DFT results

With rVV10, we obtain for monoclinic Sn5SiP6 [Cm] a formation energy per atom of 0.03 eV per atom.